polar orthorhombic Pca2_1 phase of HfO$_2$ with 12.5% of its cations replaced by Y clustered on neighbouring sites and 3.12% of its O sites vacant for charge compensation, stress-free, Hf28Y4O62 cell, lowest unconstrained path found for polarization reversal in 32 formula units by r2SCAN+rVV10 -> volume per cation at the transition state 33.72 Å³, calculated energy gap (at the transition state) 4.58 eV
monoclinic ZrO2 (P21/c), vanadium (V, which isn't a vacancy) on Zr's site, charge -1, spin 1, about C1 symmetry, nucleus: Zr with 7 O at 2.08 to 2.27 Å, 3.42 Å from the atom with the most spin by r2SCAN on HSE06 geometries -> ∫(ρ↑ − ρ↓) dV over the atom's Voronoi cell 0.003 electrons
monoclinic HfO$_2$ (P2$_1$/c), substitutional tin impurity at the hafnium site adjacent to the hydrogen interstitial, net spin 1 μB at charge -2 and 0 μB at charge -3 by HSE06 (remark: one charge is never the lowest (negative U); the pair isn't bound at some charges; such energies were too low in their lab check) -> vertical photoluminescence energy for electron capture at charge -2 0.16 eV, E$_{abs}$ for electron photoemission to the conduction band from q = -3 (vertical) 2.58 eV
alpha-BeO, substitutional phosphorus impurity at the beryllium site, charge +1, no free-carrier scattering, averaged over directions by HSE06 (partly with r2SCAN force constants) + T-matrix and Boltzmann transport (remark: the same calculation in r2SCAN missed its lab check on dopants that give free carriers; the defect's scattering is probably a little low; from a small supercell, whose images affect the defect strongly) -> lattice thermal conductivity at 300 K for a defect concentration of 1 × 10¹⁷ cm⁻³ 381 W/(m·K), κ$_{ph}$ (T = 300 K, n$_{def}$ = 1 × 10¹⁸ cm⁻³) 371 W/(m·K), phonon thermal conductivity at 300 K and a defect density of 1 × 10¹⁹ cm⁻³ 301 W/(m·K), lattice thermal conductivity at 300 K for a defect concentration of 1 × 10²⁰ cm⁻³ 120 W/(m·K), κ$_L$ at 300 K with 1 × 10²¹ defects/cm³ 25.8 W/(m·K)
reaction H2* + Cl* → HCl* + H* on Al-terminated RuAl(100) precovered with 5.6 Cl per nm², 1.07 nm² cell by RPBE//rev-vdW-DF2 (remark: the search may have missed a lower arrangement of the layer; it binds differently on the clean surface; the clean surface's value is doubtful) -> coverage-induced shift of the transition-state energy from its clean-surface value, both relative to the gas phase 0.39 eV
elementary step Al(CH$_2$CHCH$_2$)(CH$_3$)$_2$* + * → Al(CH$_2$CHCH$_2$)(CH$_3$)* + CH$_3$* on Al-terminated Ni$_2$Al$_3$(10-11) by optB88-vdW//rev-vdW-DF2 (remark: this method puts whole depositions too far uphill) -> ΔE of reaction with adsorbates at infinite separation -0.32 eV
a shorted capacitor of tetragonal (P4mm) KNbO3 (001) between Rh-ended RhAl(001) electrodes, 16 cation planes thick, ending in NbO2 below and KO above, CsCl-type RhAl strained to fit the film, abrupt single-domain model, polarized toward the top interface by TASK on r2SCAN+rVV10 geometries (remark: not checked against measurements; the electrode is strained by up to 5.6%; sensitive to the k-mesh; carriers spilled into the film in r2SCAN+rVV10, so barriers and fields reflect a pinned band edge, not the interface) -> electric field across the film thickness (negative when opposing the polarisation) -1.1 MV/cm
reactant complex of the gas-phase oxidative addition Rh(hfac)(CO) + H2O → RhH(hfac)(OH)(CO), singlet; hfac: hexafluoroacetylacetonate by ωB97M-V//ωB97X-D3(BJ) (remark: not checked against measurements) -> 298 K enthalpy referenced to the isolated reactants -109.6 kJ/mol
2H-WSe$_2$, substitutional rhenium impurity at the tungsten site adjacent to a selenium monovacancy, 2H polytype, at the measured lattice, charge +1, atom: Se with 1 Re at 2.50 Å and 2 W at 2.52 to 2.53 Å, 2.5 Å from the defect by r2SCAN -> ground-state Bader charge of Se -0.42 e, Δq$_{Bader}$(Se) relative to the pristine bulk 0.12 e
sinoite (Si$_2$N$_2$O), substitutional phosphorus impurity at the silicon site adjacent to a substitutional phosphorus impurity at the silicon site, charge -1, spin 1/2, about C1 symmetry, nucleus: Si with 1 O at 1.63 Å and 3 N at 1.70 to 1.74 Å, 3.8 Å from the atom with the most spin by DD-PBE0 on HSE06 geometries (remark: this charge is never the stable one; the isotropic part lacks core polarization) -> ²⁹Si isotropic hf coupling (A$_{xx}$ + A$_{yy}$ + A$_{zz}$)/3 -3.68 MHz, axial component b of the ²⁹Si hyperfine tensor (A∥ = a + 2b) -0.52 MHz
rock salt Zn0.67Mg0.33O with Li on 4.17% of the cation sites and compensating vacancies on 2.08% of the O sites, stress-free, one quasi-random Zn30Mg16Li2O47 cell by PBEsol (remark: not checked against measurements) -> a-axis lattice constant 4.243 Å
V_O filled by two H in amorphous In-Ga-O, In:Ga = 1:2, mean over sites by HISS (remark: a learned potential made the glass; not checked against measurements; only 4 of 8 sites gave a value; a larger cell would probably lower r2SCAN's barrier at some sites) -> lowest single-hop energy barrier to rearrangement of two cation-bound H into one cation-bound H and an OH group at net charge 0 1.25 eV, min. single-hop barrier (2 metal-bound H → H$_2$, charge 0) 1.86 eV
InAs (F-43m), in tension along [211], other stresses relaxed by RPBE (remark: not checked against measurements) -> engineering tensile strain at peak stress 17.5 %
OH/H-terminated Si$_{0.5}$Ge$_{0.5}$(100), OH on dimer Si and H on dimer Ge, on alternate sides of the row, recoil ejection of GeH from the surface, kick along the outward normal to the group GeH as a whole, which has 3 Ge-Si bonds to the surface and whose Ge lies 2.14 Å below the highest atom, 1.22 nm² cell at 0 K by r2SCAN molecular dynamics (remark: not checked against measurements) -> residual outward E$_k$ of escaped Ge (est., E$_{recoil}$ = 8.597 eV) 0.29 eV, residual outward E$_k$ of escaped Ge (est., E$_{recoil}$ = 9.07 eV) 0.68 eV
the reaction HCOOH* → HCO* + OH* on Ru(0001) precovered with 1.3 cod per nm², 1.59 nm² cell, cod: 1,5-cyclooctadiene by RPBE//rev-vdW-DF2 (remark: any barrier to entering the layer is left out) -> transition-state level on the energy profile, with the gas-phase reactant as zero 0.45 eV
beta-Si$_3$N$_4$, substitutional hafnium impurity at the silicon site adjacent to antisite silicon on the nitrogen sublattice, charge 0, spin 1/2, on the N site with 3 Si at a mean 1.74 Å, about C1 symmetry, nucleus: N with 3 Si at 1.71 to 1.72 Å, 3.87 Å from the atom with the most spin by HSE06 -> isotropic part of the nitrogen-14 hyperfine tensor 12.8 MHz, ¹⁴N dipolar HFCC A$_{dip}$ (A∥ = A$_{iso}$ + 2A_dip) 1.22 MHz, ¹⁴N nuclear quadrupole coupling constant -2.17 MHz, EFG asymmetry parameter η 0.14, ∫(ρ↑ − ρ↓) dV over the atom's Voronoi cell 0.025 electrons, l = 0 projected spin population in the atom's PAW sphere 0.004 electrons
clean Al(111) surface, Ti atom (in Cl3Ti; bonded to 3 Cl, and to 4 Al of the surface) of the adsorbed product of the step TiCl4 → TiCl3* + Cl*, coverage 0.91 per nm² by r2SCAN+rVV10 (remark: the product may have lower forms) -> shortest Ti–Cl bond 2.25 Å, longest Ti-Cl bond distance 2.34 Å, distance from Ti to the nearest surface Al atom 2.60 Å, length of the longest bond from titanium to surface aluminum 3.09 Å, height along the surface normal, measured from the adsorbate-free slab's topmost heavy atom 2.2 Å
gas-phase dissociative ionization e⁻ + Si(NMe2)3(OH) → Si(NMe2)2(OH) + NMe2⁺ (rearranged) + 2 e⁻ by r2SCAN-D4//ωB97X-D3(BJ) (remark: not checked against measurements) -> E$_{th}$ (thermochemical, 0 K) 9.86 eV
alpha-Al2O3 (R-3c), N on O's site, net spin 1 μB at charge 0 and 0 μB at charge -1 by r2SCAN (remark: from an extrapolated curve; such barriers missed their lab check, and real ones can be far lower) -> classical hole capture barrier at charge -1 from the configuration coordinate diagram 0.15 eV
out-diffusion of N toward the Si/Ti-terminated C54 TiSi$_2$(131) surface, axes a < b < c, the most weakly bound atom of an adsorbed layer of 5.4 N atoms/nm² (4 per cell), with the others left on the surface, from its most stable site 2.15 to 4.3 Å deep to that up to 2.15 Å deep by rev-vdW-DF2 (remark: not checked against measurements) -> ZPE-uncorrected overall barrier 1.27 eV, zero-point energy (ZPE) contribution to the activation barrier -0.03 eV, frequency prefactor evaluated at 300 °C 8.6e+12 s⁻¹
one adsorbed Ga atom on an W(100) substrate by RPBE (remark: the same calculation in r2SCAN+rVV10 missed its lab check on barriers) -> hopping barrier along the easiest diffusion direction 1.050 eV, adatom migration barrier for hopping in the second most favorable direction 1.320 eV, activation energy for adatom exchange with a surface atom 1.773 eV
amorphous mixed oxide of indium, gallium and zinc in the atomic proportions 1:3:6, O atom (bonded to 1 In, 2 Ga and 1 Zn; 2.73 Å from the defect) at an O vacancy (charge +2; the missing O was bonded to 1 Ga and 3 Zn; nearest metals Zn at 1.7 Å, Ga at 2.3 Å, Ga at 2.6 Å, Zn at 2.8 Å and Zn at 2.8 Å) by LAK on r2SCAN geometries (remark: such values missed their lab check; a learned potential made the glass; includes a lasting rearrangement of the glass) -> ¹⁷O quadrupolar coupling constant C_Q 2.07 MHz
amorphous indium-zinc oxide (1:1 In:Zn), Zn atom (bonded to 4 O; 2.85 Å from the defect) at interstitial H (charge +1; as a hydroxyl; nearest metals In at 2.6 Å, In at 2.6 Å, In at 2.8 Å, Zn at 2.9 Å and Zn at 3.1 Å) by r2SCAN (remark: not checked against measurements; a learned potential made the glass; without the cell's charged background, about 0.2 eV higher per unit of positive charge; with the core hole its sign may differ) -> initial-state Zn 1s core-level binding energy shift relative to the Zn average in the defect-free film -0.05 eV, initial-state ΔBE(Zn 1s) vs. the same atom without the defect -0.23 eV
the gas-phase dissociative electron attachment e⁻ + Ni(OH)(hfac) → Ni(OH) + hfac⁻, hfac: hexafluoroacetylacetonato by ωB97M-V//ωB97X-D3(BJ) (remark: not checked against measurements) -> E$_{th}$ (thermochemical, 0 K) 0.32 eV